Calculated properties

crystal, space group, case, functional, remark, result
TaAs (tantalum arsenide), #109, "freestanding [100]-oriented nanowire, 1.86 nm in diameter,, longitudinal transport at 300 K, one 54-atom Ta₂₇As₂₇ unit per period", RPBE on rescaled r2SCAN geometries, not checked against measurements; partly reconstructed from the ideal cut, G_ball 7.05 G₀; ballistic electrical conductance divided by cross-section area 0.197 ×10¹⁵ S/m²; conductance per unit cross section relative to bulk in the ballistic limit 4.86; CRTA conductivity divided by the bulk value at identical τ 1.96; majority-spin fraction of the ballistic conductance 58 %
amorphous In-Ga-Zn-O (In:Ga:Zn = 1:3:2), -, "Ga atom (bonded to 4 O; 3.59 Å from the defect) at interstitial H (charge -1; as a hydroxyl; nearest metals Ga at 2.3 Å, Zn at 2.5 Å, Zn at 3.0 Å, In at 3.2 Å and Zn at 3.4 Å)", DFT (r2SCAN), "not checked against measurements; a learned potential made the glass; metals trap two of the electrons, and in HSE06 such forms are almost never as stable as charge +1; without the cell's charged background, about 0.2 eV higher per unit of positive charge; with the core hole its sign may differ", "initial-state gallium 1s core-electron binding energy minus its mean value in the film without defects -0.41 eV; Ga 1s binding energy shift in the initial-state approximation, relative to the same atom without the defect -0.07 eV"
amorphous ternary oxide containing indium and gallium in a mole ratio of 1 to 1, -, "O atom (bonded to 1 In and 2 Ga; 3.43 Å from the defect) at an O vacancy with one H 4.3 Å away (charge -1; as H on metal; the missing O was bonded to 1 In and 2 Ga; the metals nearest to the vacant site are Ga at 1.6 Å, Ga at 1.7 Å, In at 1.8 Å, Ga at 2.7 Å and Ga at 4.2 Å)", DFT (r2SCAN), "such values missed their lab check; a learned potential made the glass; metals trap two of the electrons, and in HSE06 such forms are almost never as stable as charge +1", C_Q(¹⁷O) 3.85 MHz; EFG tensor asymmetry 0.76
gaseous OsI, -, name: osmium monoiodide, G0W0@ωB97X-D3(BJ)//ωB97X-D3(BJ), not checked against measurements, "EB of occupied level 1 (numbered from the HOMO, degenerate levels grouped) 7.5 eV; EB of occupied level 2 (numbered from the HOMO, degenerate levels grouped) 7.7 eV; EB of occupied level 3 (numbered from the HOMO, degenerate levels grouped) 8.5 eV; EB of occupied level 4 (numbered from the HOMO, degenerate levels grouped) 8.8 eV; EB of occupied level 5 (numbered from the HOMO, degenerate levels grouped) 9.4 eV; EB of occupied level 6 (numbered from the HOMO, degenerate levels grouped) 9.8 eV"
ScAl7N8, Cm, "B on N's site, an ordered alloy, on the 2a site with 4 Al neighbours at a mean 1.94 Å", DFT (r2SCAN), the spin is unsure, number of unpaired electrons in the +6 charge state 0.0; number of unpaired electrons in the +5 charge state 1
"Zn+Sn co-substituted AlN in the zinc blende structure (cation site fractions: Zn 25%, Sn 25%)", -, "unstressed, disorder represented by a single Al₂₄Zn₁₂Sn₁₂N₄₈ quasirandom cell", r2SCAN+rVV10, not checked against measurements, lattice constant a 4.556 angstrom
polar orthorhombic (Pca21) HfO2 with N on 3.12% of the anion sites and compensating vacancies on 1.56% of the O sites, -, "(111) film at +2% biaxial strain, Hf32O61N2 cell, uniform polarization reversal through the tetragonal structure", DFT (r2SCAN), the same calculation in r2SCAN+rVV10 missed its lab check; the tetragonal structure is distorted; real films switch at far lower fields, "intrinsic coercive field from max. dE/dP along the path, forward switching 12.8 MV/cm; intrinsic coercive field for backward switching, from the steepest slope of the energy path 12.0 MV/cm"
the transition state of the gas-phase ligand exchange ZrHCl3 + SiH4 → ZrH2Cl2 + SiH3Cl, -, singlet path, ωB97X-D3(BJ), -, unsigned imaginary frequency νi 242 cm⁻¹; r(Zr–Si) for the extra bond linking the two reactants 2.77 angstrom; Zr-Si MBO (additional reactant–reactant bond) 0.37; r(Zr–H) for the extra bond linking the two reactants 2.23 angstrom; Zr-H MBO (additional reactant–reactant bond) 0.19; net charge of the first reactant fragment from Hirshfeld population analysis -0.07 e
pristine AlN (101̄0) facet, -, "C atom (in C4H10AlO; bonded to 3 H and C; one of 2 alike) of reacted AlMe2(OiPr) (split into C4H10AlO (on Al and N) and CH3 (on Al)), adsorbed at an areal density of 0.59/nm²", r2SCAN+rVV10, other products may be lower, d(C–H) 1.09 angstrom; C–C bond length 1.51 angstrom; Δz above the uppermost heavy atom of the adsorbate-free surface 3.2 angstrom
RhAl (rhodium aluminide), #221, "vacancy-assisted Ti migration, Al sublattice, paired with V_Al, rich limits at the elemental references or the onset of spontaneous vacancy formation, other compounds not considered", PBEsol on r2SCAN geometries, the same calculation in r2SCAN missed its lab check; diffusion in real samples may be far faster, activation energy for diffusion including vacancy formation in the rhodium-rich limit 2.73 eV; activation energy for diffusion including vacancy formation in the aluminum-rich limit 4.67 eV
amorphous ternary oxide containing indium and zinc in a mole ratio of 1 to 2, -, "O atom (bonded to 1 In and 3 Zn; 3.05 Å from the defect) at two interstitial H from a split H2 (charge 0; as one H on metal and a hydroxyl; the metals nearest to either H are Zn at 1.6 Å, Zn at 2.4 Å, Zn at 2.4 Å, Zn at 2.5 Å and In at 2.6 Å)", HSE06 on r2SCAN geometries, such values missed their lab check; a learned potential made the glass, C_Q(¹⁷O) 2.67 MHz
"W-on-W(110) thermal ALD, Cp2WH2 pulse then (CH₃)₃CNH₂ pulse", -, "doses: 10 Pa for 2 s then 100 Pa for 10 s, with 5 s purges", a mean-field microkinetic model on r2SCAN+rVV10//rev-vdW-DF2 (worse than guessing on published processes), "this model missed its lab check; the precursor already loosens a ligand as it lands; the model has no sink for the precursor's carbon, so any that stays limits growth; no growth of W, with solid C favoured; that may be false, as this functional puts deposition too far uphill", net growth per cycle (GPC) of W at 100 °C 0.00 atoms/nm²; net growth per cycle (GPC) of W at 200 °C 0.00 atoms/nm²; net growth per cycle (GPC) of W at 300 °C 0.00 atoms/nm²; net growth per cycle (GPC) of W at 400 °C 0.00 atoms/nm²